First-principles data

r2SCAN+U+rVV10 run on MoN2F5 (Immm) finished: density of states effective mass for electrons = 5.0 m₀, NC (300 K) = 2.8e+20 cm^-3, separation between the lowest conduction band and the next one of the same spin = 0.68 eV, hole effective mass mh* = 19 m₀, hole DOS effective mass = 14 m₀, valence band effective density of states Nv at 300 K = 1.3e+21 cm^-3
r²SCAN run on Na3Mn2PuSe6 (C2/m) finished: calculated band gap with SOC = 0.00 eV
r²SCAN run on Y2Pt3Zn5 (Cmc21) finished: volume per atom = 17.8 Å³ per atom
r2SCAN+rVV10 run on K3Ag3P2 (R-3m) finished: hole eff. mass (ab plane) = 0.67 m₀, effective mass of holes in the c direction = 1.9 m₀
r²SCAN run on La2Rh5As2 (P4/mmm) finished: g(EF) = 0.30 per eV per atom
r²SCAN run on BaCaCu2P2 (P-3m1) finished: reflectivity at 450 nm = 41 %, reflectivity at 550 nm = 40 %, reflectivity at 633 nm = 38 %, reflectivity at 650 nm = 38 %
r2SCAN+rVV10 run on Na2PaI8 (C2/m) finished: calculated energy band gap = 0.00 eV
r²SCAN run on Sc2AlSnC (P4/mmm), Sn-119 Mossbauer data finished: tin isomer shift referenced to SnO2 or CaSnO3 = 1.77 mm/s, QS(Sn) = 1.12 mm/s, Sn-site Vzz = -13.5 ×10²¹ V/m², (Vxx − Vyy)/Vzz at the Sn site = 0.00